Formula & Symmetry & System & Functional & Remark & Result & experiment \\
\hline
trigonal IrO$_{4}$Pt & #164 & ε$_{biax}$ = -0.8% in the (0001) plane & PBE+D3(BJ) & - & volume per atom 11.9 Å³ per atom & - \\
MoSeTe & - & nanosheet & r2SCAN & doubtful & ionization potential 5.74 eV & - \\
wurtzite InP & #186 & +1.2% uniaxial deformation along [0001] & GFN1-xTB (tight binding) & - & strain energy per atom 1.157 meV/atom; tension-positive uniaxial stress 1.209 GPa & - \\
21R-CSi & #160 & ε$_{biax}$ = +2.4% in the (0001) plane & GFN1-xTB (tight binding) & - & hole conductivity effective mass (directional harmonic mean) 0.754 m_e & unstrained CSi (α, hexagonal, P63mc): hole mass = 1 m_e \\
YScInN3 & Cmcm & - & SevenNet-0+D3(BJ) (machine-learned potential) & - & arithmetic mean of the Voigt and Reuss shear moduli 86.99 GPa; VRH Young's modulus 224.8 GPa; maximum zone-centre phonon frequency ω$_{max}$ of the modelled cell 510.8 cm⁻¹; energy difference ΔE with respect to the I4mm ordered configuration -8.869 meV/atom; Voigt-Reuss-Hill Poisson ratio ν$_{VRH}$ 0.292; longitudinal sound velocity v$_{l}$ (polycrystalline) 6.897 km s⁻¹ & - \\
Ga5Al3Se8 & P3m1 & - & r²SCAN+D3(BJ) & - & lattice parameter a 3.750 Å; c lattice constant 32.38 Å; crystallographic density D$_{x}$ 4.470 g/cm^3; nearest-neighbor distance averaged over all atoms 2.448 Å; d$_{min}$(Al–first shell) 2.439 Å; longest center-to-vertex distance in the Al coordination polyhedron 2.483 Å & - \\
YAl3N4 & Pm-3m & on the lattice of ScAl3N4 & PBEsol & - & theoretical energy band gap 1.49 eV & - \\
orthorhombic Ag$_{2}$AuCuIn$_{12}$ & #25 & at 0.5 GPa & r2SCAN & - & mean density of states in a window of roughly ±0.4 eV centred on E$_{F}$ 0.323 states/eV per atom & - \\